DFT results

(100)-oriented V$_9$Ir surface (space group C2/m, no. 12), 12.0 Å film
functional: hybrid DFT (HSE06)
electronic DOS in a window of about ±0.2 eV centered on the Fermi energy: 0.868 states/eV per atom

CoMnS$_3$ (space group P2$_1$/m, no. 11)
functional: hybrid DFT (HSE06)
electronic DOS in a window of about ±0.2 eV centered on the Fermi energy: 0.229 states/eV per atom
spin polarisation in the vicinity of the Fermi level: 100 %
largest single-site spin moment (m$_{max}$): 3.610 μB

ScFe4P2 (space group P42/mnm), (001) surface, 5.3 Å film
functional: hybrid DFT (HSE06)
electronic DOS in a window of about ±0.2 eV centered on the Fermi energy: 0.351 states/eV per atom
spin polarisation in the vicinity of the Fermi level: -32.42 %
largest single-site spin moment (m$_{max}$): 2.959 μB

CaPt2In (space group P63/mmc)
functional: rev-vdW-DF2
electronic DOS in a window of about ±0.2 eV centered on the Fermi energy: 0.408 states/eV per atom

MgYAl (space group P6$_3$/mmc, no. 194)
functional: DFT (r2SCAN)
electronic DOS in a window of about ±0.2 eV centered on the Fermi energy: 0.295 states/eV per atom

(100)-oriented Y$_2$Ni$_2$Ga surface (space group Immm, no. 71), 8.3 Å film
functional: DFT (PBEsol)
electronic DOS in a window of about ±0.2 eV centered on the Fermi energy: 0.842 states/eV per atom

(100)-oriented Fe$_4$Pd$_5$ surface (space group I4/mmm, no. 139), 8.0 Å film
functional: hybrid DFT (HSE06)
electronic DOS in a window of about ±0.2 eV centered on the Fermi energy: 0.411 states/eV per atom
spin polarisation in the vicinity of the Fermi level: -48.72 %
largest single-site spin moment (m$_{max}$): 3.521 μB

(010)-oriented Y$_6$RuRh$_5$ surface (space group Cmmm, no. 65), 14.3 Å film
functional: SOGGA
electronic DOS in a window of about ±0.2 eV centered on the Fermi energy: 0.597 states/eV per atom

(0001)-oriented Co$_3$Zn$_2$Ge$_2$ surface (space group R$\bar{3}$m, no. 166), 19.3 Å film
functional: TASK
electronic DOS in a window of about ±0.2 eV centered on the Fermi energy: 0.546 states/eV per atom

(110)-oriented Y$_5$Bi$_4$S surface (space group I4/m, no. 87), 6.8 Å film
functional: HSEsol
electronic DOS in a window of about ±0.2 eV centered on the Fermi energy: 0.378 states/eV per atom

(0001)-oriented Rh$_3$Al$_4$ surface (space group R$\bar{3}$m, no. 166), 20.2 Å film
functional: DFT (PBEsol)
electronic DOS in a window of about ±0.2 eV centered on the Fermi energy: 0.463 states/eV per atom

(11$\bar{2}$0)-oriented VFeSb surface (space group P6$_3$/mmc, no. 194), 6.5 Å film
functional: DFT (PBEsol)
remark: doubtful
electronic DOS in a window of about ±0.2 eV centered on the Fermi energy: 1.307 states/eV per atom
spin polarisation in the vicinity of the Fermi level: -31.16 %
largest single-site spin moment (m$_{max}$): 2.205 μB

(11$\bar{2}$0)-oriented Y$_4$CuZn$_2$Ga surface (space group R$\bar{3}$m, no. 166), 4.9 Å film
functional: HSE03
electronic DOS in a window of about ±0.2 eV centered on the Fermi energy: 1.032 states/eV per atom

(110)-oriented Mg$_3$Zn$_2$In surface (space group P4/mmm, no. 123), 9.2 Å film
functional: DFT (r2SCAN)
remark: doubtful
electronic DOS in a window of about ±0.2 eV centered on the Fermi energy: 0.443 states/eV per atom

Ag$_3$CuAl$_2$ (space group P4mm, no. 99)
functional: hybrid DFT (HSE06)
electronic DOS in a window of about ±0.2 eV centered on the Fermi energy: 0.196 states/eV per atom

(110)-oriented Ti$_2$FeCoSb$_2$ surface (space group I$\bar{4}$2d, no. 122), 4.1 Å film
functional: GAM
remark: doubtful
electronic DOS in a window of about ±0.2 eV centered on the Fermi energy: 0.484 states/eV per atom
spin polarisation in the vicinity of the Fermi level: -60.64 %
largest single-site spin moment (m$_{max}$): 1.523 μB